Calculated properties

Ag2CdGeS3Se in Cm was studied in DFT (r2SCAN), where its bulk modulus equals 57 GPa. Within MACE-MPA-0 (machine-learned potential), Fe5Hg in Cmmm is found to have a bulk modulus of 161 GPa. BaMgZn2 in R3m was studied in DFT-PBEsol, where its bulk modulus equals 32 GPa. VRuGa in P63/mmc was studied in DFT (r2SCAN), where its bulk modulus equals 217 GPa. In2PAs in Pm was studied in PET-MAD-S 1.6 (machine-learned potential), where its bulk modulus equals 60 GPa. Within DFT-PBEsol, Ag3TlZrS4 in P-43m is found to have a bulk modulus of 42 GPa. Within DFT-PBEsol, BeZn4Te5 in I-4 is found to have a bulk modulus of 52 GPa. ordered Sn0.25Si0.75 in P-4m2 was studied in DFT-PBEsol, where its bulk modulus equals 76 GPa. Within PET-OMAD-S (machine-learned potential), KSbN2 in Fd-3m is found to have a bulk modulus of 74 GPa. HfTiSi4C6 in Cm was studied in MACE-MPA-0 (machine-learned potential), where its bulk modulus equals 160 GPa. Ba2Ag4InSn3 in P-4m2 was studied in DFT (r2SCAN), where its bulk modulus equals 53 GPa. Within r²SCAN+rVV10, digallium tetrabromide (GaBr2) in P-3m1 is found to have a bulk modulus of 24 GPa.